Calculated properties

* ZnNi₁₅Si₈O₃₂ in C2/m: r2SCAN+U ρ 5.33 g/cc, energy relative to competing phases 6 meV/atom